Computed values

| Compound | Symmetry | System | Functional | Remark | Result |
|---|---|---|---|---|---|
| Sc2AsTe | R-3m | - | DFT (PBEsol) | - | density of states within about 0.4 eV of the Fermi energy 0.440 states/eV per atom |
| SrCo$_{2}$Ga$_{9}$ intermetallic | P6/mmm | - | DFT-LDA | doubtful | density of states within about 0.4 eV of the Fermi energy 0.258 states/eV per atom |
| Ca8As5S | I-4 | - | DFT-LDA | - | density of states within about 0.4 eV of the Fermi energy 0.487 states/eV per atom |
| TaNbSi (tantalum niobium silicide) | Fmmm | - | rMS-RPBEl | - | density of states within about 0.4 eV of the Fermi energy 0.635 states/eV per atom |
| Ta$_{2}$W$_{3}$ intermetallic | R$\bar{3}$m | neutral tungsten-site vacancy (V$_{\mathrm{W}}$) (next to 6 Ta and 2 W), 35-atom simulation cell | vdW-DF3-opt1 | - | density of states within about 0.4 eV of the Fermi energy 0.552 states/eV per atom |
| Zr$_{2}$Fe$_{3}$Ni intermetallic | P6$_{3}$/mmc | neutral iron-site vacancy (V$_{\mathrm{Fe}}$), 36-atom simulation cell | DFT (PBEsol) | doubtful | density of states within about 0.4 eV of the Fermi energy 1.067 states/eV per atom; electron spin polarization in an energy window around E$_{F}$ 2.48 %; total magnetization of the cell 1.567 μ_B; maximum spin magnetic moment on a single atom 1.541 μ_B |
| FeCo$_{2}$PdN (iron cobalt palladium nitride) | P2/m | arsenic on the nitrogen site (As$_{\mathrm{N}}$), site fraction 1/6 | r2SCAN meta-GGA | - | density of states within about 0.4 eV of the Fermi energy 0.661 states/eV per atom; electron spin polarization in an energy window around E$_{F}$ -56.48 %; total magnetization of the cell 37.35 μ_B; maximum spin magnetic moment on a single atom 3.108 μ_B |
| WMo2Al | P42/mmc | neutral O interstitial, 32-atom cell | DFT (PBEsol) | - | density of states within about 0.4 eV of the Fermi energy 0.456 states/eV per atom |